- trinickel aluminide (Fm-3m, No. 225), at 12 GPa: DFT (PBEsol) calculated E_gap 0.00 eV; vs experiment: Ni3Al (Cu3Au type, Pm-3m) at ambient pressure: band gap = 0 eV (a metal, no gap)
- In2CO (P3m1): DFT-LDA (remark: doubtful: it includes the strain energy of another functional's geometry) ΔH_f -0.10 eV per atom
- SrAl4 (I4/mmm, No. 139), +3% [001] uniaxial strain: PBE+D3(BJ) (remark: without LO-TO splitting) maximum zone-center phonon frequency (no LO-TO splitting) 347 cm⁻¹
- Pb2CGe (P3m1, No. 156): PET-OMAD-S (machine-learned potential) (remark: without LO-TO splitting) maximum zone-center phonon frequency (no LO-TO splitting) 431 cm⁻¹